Simulation summary

Crystal	Symmetry	Case	Theory	Remark	Result
MgNiGe	Pnma	-	DFT-r2SCAN	not checked against measurements	Ge-p fraction of the projected DOS at the Fermi energy 39 %
corundum (alumina)	-	substitutional hydrogen impurity at the oxygen site, charge state +1	DFT-r2SCAN	-	H off-site displacement Δr 0.12 Å
S substituting for Mo at the coincidence interface of tetragonal MoSi2(110) with bcc Ta(110)	-	A = 1.06 nm² per solute, coincidence lattice of 3:7 surface meshes, azimuthal rotation 24.7°, Ta strained by 1.4% and -3.1%	RPBE	not checked against measurements; an idealized interface, with no sites tried inside the Ta; the solute relaxes over 1 Å off that site	solute binding energy at the most stable site relative to a substitutional site in bulk MoSi2, negative if bound -2.65 eV
single gas-phase pair of neutral Kr and Ba atoms	-	vs. Ecm, classical scattering on the repulsive part of V(r), lowest state found	scalar-relativistic r2SCAN	not checked against measurements	momentum transfer cross-section σmt at a collision energy of 100 eV 6.03 Å²; momentum transfer cross-section σmt at a collision energy of 300 eV 3.56 Å²; momentum transfer cross-section σmt at a collision energy of 1000 eV 1.87 Å²; momentum transfer cross-section σmt at a collision energy of 3000 eV 0.981 Å²
free-standing TiO2(101) thin film (rutile, P42/mnm, 6 cation layers)	-	2×1 supercell, 7 H2O adsorbed on each surface per 50 Å² cell	r2SCAN on r2SCAN+rVV10 geometries	not checked against measurements; these methods wrongly put other TiO2 phases below rutile	energy above the bulk rutile polymorph (P42/mnm) plus free H2O at 0 K -233.9 meV per cation
SiH2(NMe2)2 adsorbed on Si(100)-(2×1), with one Cl on each dimer atom	-	coverage 0.85 per nm², intact	r2SCAN+rVV10	-	slab deformation energy 0.00 eV; molecular deformation energy on adsorption 0.03 eV; adsorbate-surface interaction energy relative to the deformed fragments -0.44 eV; adsorption energy contribution from nonlocal vdW correlation -0.32 eV
β-Ga2O3 (C2/m) with Ta on 4.17% of the Ga sites (1.6×10²¹ cm⁻³)	-	periodic array of neutral dopants, site beside 6 O, at the undoped r2SCAN lattice, no spin-orbit coupling	HSE06 on r2SCAN geometries	this method missed its lab check	m_opt,a of the pristine host under rigid-band electron doping to the same carrier concentration 0.482 m₀; m_opt,b of the pristine host under rigid-band electron doping to the same carrier concentration 0.460 m₀; Drude optical mass along a × b for the undoped host bands rigidly filled with the same number of conduction electrons 0.457 m₀
Ti2InN MAX phase	-	r²SCAN geometry	DFT-HSE06	-	a-axis ρ₀λ figure of merit in the constant-mean-free-path approximation 19.0 ×10⁻¹⁶ Ω m²; product of bulk resistivity and electron mean free path for current along c, with constant mean free path 13.9 ×10⁻¹⁶ Ω m²; resistivity scaling figure of merit ρλ (constant-λ approximation, from orientation-averaged σ) 17.0 ×10⁻¹⁶ Ω m²